First-principles data

Al-substituted m-phase ZrO2 (P21/c) with an Al cation fraction of 18.8% and a compensating O-vacancy fraction of 4.69%, unstressed, disorder represented by a single Zr26Al6O61 quasirandom cell | HSE06 on r2SCAN+rVV10 geometries (remark: not checked against measurements; the polar phase is strongly distorted) | energy relative to the polar orthorhombic Pca2_1 phase -87.3 meV per formula unit
baddeleyite-type TiO2 with 3 Zr for Ti in 8 formula units, one quasi-random structure, cell and atomic positions fully optimized | LDA (remark: not checked against measurements; these methods wrongly put other TiO2 phases below rutile; the baddeleyite-type cell's phonons weren't tested) | total energy with respect to the rutile phase -106.6 meV per formula unit